## AgAsSeS (Pm)
HSE results
computed E_gap: 0.2 eV